DFT results

Q: What does PBE give for Pb2YF7 [Immm]?
A: The calculated density is 7.07 g/cm³, the E_compound − E_competing phases is 64 meV per atom and the cohesive energy E_c is 4.83 eV/atom.

Q: What does PBE give for Cs2ZrF6 [P-3m1]?
A: The calculated density is 4.11 g/cm³, the E_compound − E_competing phases is -57 meV per atom and the cohesive energy E_c is 5.05 eV/atom.

Task: estimate the r2SCAN+U result for Ni2Mn3O6 [C2].
Answer: heat of formation -1.70 eV/atom

Q: What does r2SCAN give for LaRu5As3 [Cmcm]?
A: The net spin moment is 0.00 Bohr magnetons per atom.